{"formula": "AuGa₅Te₈", "sg": "#5", "case": "iodine incorporated on the tellurium sublattice (I_Te) (site 2 of 4), 1 in 16", "xc": "N12", "remark": "doubtful", "substitutional energy [eV]": 0.37}
{"formula": "YPt₅As", "sg": "#123", "case": "neutral platinum-site vacancy (V_Pt) (10-fold site), 28-atom cell, from the pure elements", "xc": "PBEsol", "formation energy [eV]": 1.29}
{"formula": "ordered MoS₀.₅Te₁.₅", "sg": "#187", "case": "neutral molybdenum-on-tellurium antisite (Mo_Te) (site 1 of 3), 48-atom cell, from the pure elements", "xc": "LDA", "remark": "doubtful: it includes the strain energy of another functional's geometry", "formation energy [eV]": 4.17}
{"formula": "CaMgCu(100)", "sg": "#57", "case": "17.1 Å film", "xc": "HSE06", "theoretical band-gap energy [eV]": 0.00}
{"formula": "VNbO4", "sg": "C2/c", "case": "Pb substituting for V, 1 in 4", "xc": "HSE06", "remark": "doubtful", "theoretical maximum bandgap in the neighbourhood of the Fermi energy [eV]": 1.083}
{"formula": "TiCoAl", "sg": "Cmcm", "case": "(110) surface, 10.9 Å film", "xc": "PBEsol", "work function Φ [eV]": 3.53}
{"formula": "BaSn₂O₃", "sg": "#15", "xc": "PBEsol", "lowest ω_opt(Γ) (< 0 if imaginary) [cm^-1]": 40.73}
{"formula": "YMn₂GeSi(100)", "sg": "#107", "case": "3.9 Å film", "xc": "PBEsol", "spin polarisation in the vicinity of the Fermi level [%]": -31.86, "maximum local spin moment [μ_B]": 2.801}
{"formula": "MgAg₂SnTe₂Se₂", "sg": "#42", "xc": "WC", "remark": "doubtful: it includes the strain energy of another functional's geometry", "ΔE_f [eV/atom]": -0.33}
{"formula": "ordered Cd₀.₈Zn₀.₂Se₀.₂Te₀.₈", "sg": "#8", "xc": "Stillinger-Weber (force field)", "remark": "without LO-TO splitting", "highest phonon wavenumber at q = 0 (without LO–TO splitting) [cm^-1]": 284}
{"formula": "Cu₂SnTe₃(010)", "sg": "#44", "case": "12.9 Å film", "xc": "PBEsol", "surface energy [J/m²]": 0.35}
{"formula": "ordered In₀.₁₂₅Al₀.₈₇₅As₀.₈₇₅Sb₀.₁₂₅", "sg": "#8", "case": "neutral aluminum-on-arsenic antisite (Al_As) (site 1 of 7), 48-atom cell", "xc": "RS-DDH", "net spin magnetisation per cell [μ_B]": 2, "maximum local spin moment [μ_B]": 0.186}
{"formula": "CdSnSb₂", "case": "(110) slab, about 14 Å thick, with As for the outermost Sb", "xc": "HSE06", "ionization potential (IP) [eV]": 4.93}
{"formula": "Sr₂CrN₃(001)", "sg": "#2", "case": "12.1 Å film", "xc": "HSE06", "theoretical band-gap energy [eV]": 2.27}
{"formula": "TaNb₂Mo₃", "sg": "#51", "xc": "r2SCAN", "average volume per atom [Å³ per atom]": 16.7}
{"formula": "BaPdAg₂", "sg": "#166", "xc": "TM", "remark": "doubtful: it includes the strain energy of another functional's geometry", "ΔE_f [eV/atom]": -0.14}
{"formula": "YGa₃", "sg": "#221", "case": "neutral native yttrium interstitial (Yᵢ), 32-atom cell, Y-rich", "xc": "PET-MAD-S 1.6 (machine-learned potential)", "formation energy [eV]": -1.02}
{"formula": "Ga4Te2SeS", "case": "neutral Ga vacancy (site 7 of 8) in a sheet, 32-atom cell", "xc": "r2SCAN+D3(BJ)", "remark": "doubtful", "work function Φ [eV]": 5.67}
{"formula": "yttrium orthotantalate (YTaO₄)", "sg": "#31", "case": "(100) face, 7.1 Å film", "xc": "HSE06", "surface energy [J/m²]": 0.83}
{"formula": "Ca2SiTe4", "sg": "Cmmm", "xc": "mBEEF", "theoretical band-gap energy [eV]": 0.00}
{"formula": "HfGe2", "case": "(100) film, about 8 Å thick, with Pb for the outermost Ge", "xc": "PBEsol", "theoretical band-gap energy [eV]": 0.00}
{"formula": "Pd₂Ni₂AgIn₅", "sg": "#156", "xc": "MACE-MPA-0 (machine-learned potential)", "ΔE_f [eV/atom]": -0.26}
{"formula": "Hg3ZnTe4", "sg": "R3m", "case": "In substituting for Zn, 1 in 4", "xc": "HSE06", "remark": "doubtful: it includes the strain energy of another functional's geometry", "substitutional energy [eV]": 0.82}
{"formula": "WGeAs", "sg": "C2/m", "case": "neutral Ge vacancy, 36-atom cell, from the pure elements", "xc": "LDA", "remark": "doubtful: it includes the strain energy of another functional's geometry", "formation energy [eV]": 3.57}
{"formula": "germanium(II) iodide (GeI₂)", "sg": "#186", "case": "ultrathin sheet, 4 layers", "xc": "MS0", "ionization potential (IP) [eV]": 5.92}
{"formula": "ordered Hf₁.₅Zr₀.₅BiAs(11-20)", "sg": "#156", "case": "3.9 Å film", "xc": "HSE06", "remark": "doubtful: it includes the strain energy of another functional's geometry", "surface energy [J/m²]": 0.93}
{"formula": "NaCl-type strontium sulphide(110)", "case": "6.3 Å film", "xc": "MS2", "remark": "doubtful: it includes the strain energy of another functional's geometry", "surface energy [J/m²]": 0.97}
{"formula": "Li₃Al₂GaO₆", "sg": "#12", "xc": "PBEsol", "orientationally averaged effective hole mass (harmonic average) [m0]": 1.321, "isotropic shear modulus μ (Hill approximation) [GPa]": 97.57, "aggregate Young's modulus Y (VRH) [GPa]": 238.6, "ω_max(Γ) of the simulation cell [cm^-1]": 659.6, "mixing energy relative to LiAlO₂ and LiGaO₂ in the R-3m structure [meV per atom]": 7.549, "Hill-averaged Poisson ratio": 0.223}
{"formula": "RuPt₄Pd", "sg": "#123", "xc": "N12", "theoretical band-gap energy [eV]": 0.00}
{"formula": "Sc₃Ni₈Sn", "sg": "#8", "xc": "LDA", "mean density of states in a window of roughly ±0.4 eV centred on E_F [states/eV per atom]": 0.873}
{"formula": "HfRhNiZn(100)", "sg": "#119", "case": "6.0 Å film", "xc": "r2SCAN+rVV10", "mean density of states in a window of roughly ±0.2 eV centred on E_F [states/eV per atom]": 0.678}
{"formula": "NbWO4", "sg": "I41md", "xc": "v2-sregTM", "mean density of states in a window of roughly ±0.4 eV centred on E_F [states/eV per atom]": 0.326}